Simulation summary

According to GGA-PBEsol, RbAgAu2Se2 (C2/m) has a lowest q = 0 optical phonon frequency ν_opt (minus sign if imaginary) of 39.69 cm-1, an average electronic part of the relative permittivity of 6.729 and a long-wavelength index of refraction (isotropic average) of 2.594.
At the r2SCAN+D3(BJ) level, Tl2Ga2Se3Te (R3m) (+0.8% biaxial strain in the (0001) plane) shows a lowest q = 0 optical phonon frequency ν_opt (minus sign if imaginary) of 16.99 cm-1.
At the DFT-LDA level, Sn2TiSe6 (P-31m, No. 162) (remark: doubtful: it relaxed to a cell whose proportions differ from the given one's by over 8%) shows a lowest q = 0 optical phonon frequency ν_opt (minus sign if imaginary) of 31.78 cm-1.
At the PET-OMat-S (machine-learned potential) level, PdCoGe4 (R-3m, No. 166) (remark: doubtful: it relaxed to a cell whose proportions differ from the given one's by over 8%) shows a lowest q = 0 optical phonon frequency ν_opt (minus sign if imaginary) of 64.60 cm-1.